Calculated properties

At the LAK on r2SCAN geometries level, an O atom (bonded to 1 In and 3 Zn; 3.21 Å from the defect) at an O vacancy (charge 0; the missing O was bonded to 2 In and 2 Zn; nearest metals In at 1.6 Å, Zn at 1.8 Å, In at 2.3 Å, Zn at 2.5 Å and Zn at 3.4 Å) in amorphous In-Ga-Zn oxide (In:Ga:Zn = 2:1:3) (remark: such values missed their lab check; a learned potential made the glass; the sign means little, as η is near 1) shows a ¹⁷O QCC (C_Q) of -1.78 MHz.